Simulation summary

an isolated MgO(110) slab of 10 cation planes built from the B1 (Fm-3m) phase ((2×2) cell, 1 H$_2$O(ads)/50 Å² on each side) was studied in r2SCAN+rVV10 (remark: the same calculation in HSE06 missed its lab check; sensitive to the arrangement of H; the k-mesh can miss a band edge), where its ionization energy from the bulk VBM averaged over both surfaces equals 5.83 eV.

Within r2SCAN+rVV10//rev-vdW-DF2, CCHCHCHCHC on Ir(111) (remark: the same calculation in rev-vdW-DF2 missed its lab check) is found to have a formation energy with CH$_4$(g) and H$_2$(g) as reference states of 5.76 eV.

Within transition-state theory on ωB97M-V//r2SCAN+rVV10 with a CCSD(T) cluster correction, the reaction O-H* + BCl3 → O-BCl2* + HCl (first ligand exchange) on mixed OH- and H-terminated Ge(100)-(2×1), one of each on every dimer, OH all on one side of the dimer row (1.28 nm² supercell) (remark: r2SCAN+rVV10 missed its lab check on barriers) is found to have a log10 of the reaction rate per free site in s⁻¹ from the gas at 1 Torr and 400 °C of 4.0, a log10 of the rate constant in s⁻¹ from the adsorbed state at 100 °C of -0.7, a log10 of the rate constant in s⁻¹ from the adsorbed state at 200 °C of 2.3, a log10 of the rate constant in s⁻¹ from the adsorbed state at 300 °C of 4.3 and a log10 of the rate constant in s⁻¹ from the adsorbed state at 400 °C of 5.7.

Within BEEF-vdW on rev-vdW-DF2 geometries, an ordered monolayer of the amine C12H27N (R-NH2 → RNH2*, R = dodecyl) on TiO$_2$ (anatase, (101) surface, no adsorbates) (remark: this kind of calculation missed its lab check) is found to have a surface coverage that minimizes the energy per molecule (out of 2.58, 3.45 and 5.17) of 2.58 molecules/nm².

Within transition-state theory on r2SCAN+rVV10, the reaction Al-O + NH3 → Al-NH2 + H-O of one molecule with one Al-O bond in amorphous Zr$_2$Al$_2$O$_7$ network (reaction at Al in 5-fold O coordination, cleaving a representative 1.96 Å bond to O that is linked to 1 Al and 2 Zr at 102° and 139° to the cleaved bond) (remark: not checked against measurements; a learned potential made the glass; other bonds change too; the attacked bond doesn't fully break; no tunnelling or back reaction) is found to have a decadic logarithm of the kinetic prefactor in s⁻¹ with the zero-point vibrational term at 25 °C of 13.1, a decadic logarithm of the kinetic prefactor in s⁻¹ with the zero-point vibrational term at 400 °C of 13.1 and a decadic logarithm of the kinetic prefactor in s⁻¹ with the zero-point vibrational term at 900 °C of 13.2.

An unsupported Ø 1.33 nm nanowire with [110] axial orientation, made of Au (gold) (space group Fm$\bar{3}$m, no. 225) (23 atoms per unit cell, T = 300 K, transport along the wire axis, projected onto atomic spheres) was studied in r2SCAN meta-GGA, where its proportion of the total ballistic conductance G$_{bal}$ on atoms with reduced coordination equals 63.0 %.

Within harmonic transition-state theory on optB88-vdW//rev-vdW-DF2, the reaction H2O* + O* → 2 OH* on Si-terminated IrSi(011) (axes b < a < c) (remark: the same calculation in rev-vdW-DF2 missed its lab check on barriers) is found to have a log₁₀(k$_1$/s⁻¹), forward step, per site with θ = 1 for each adsorbed reactant, T = 200 °C of 13.0, a log₁₀(k$_1$/s⁻¹), forward step, per site with θ = 1 for each adsorbed reactant, T = 300 °C of 13.1, a log₁₀(k$_1$/s⁻¹), forward step, per site with θ = 1 for each adsorbed reactant, T = 400 °C of 13.1 and a log10 k$_b$ (s⁻¹ per site, unit coverages) at 300 °C of -4.7.

Within HSE06 hybrid DFT, Rh4Pb5 (space group Fmmm) (r2SCAN structure, axes a < b < c) is found to have an areal ballistic conductance for transport normal to the (001) plane of 0.329 ×10¹⁵ S/m², an areal ballistic conductance for transport normal to the (100) plane of 0.232 ×10¹⁵ S/m², an areal ballistic conductance for transport normal to the (010) plane of 0.225 ×10¹⁵ S/m², an areal ballistic conductance for transport normal to the (110) plane of 0.240 ×10¹⁵ S/m², an areal ballistic conductance for transport normal to the (101) plane of 0.237 ×10¹⁵ S/m² and an areal ballistic conductance for transport normal to the (011) plane of 0.252 ×10¹⁵ S/m².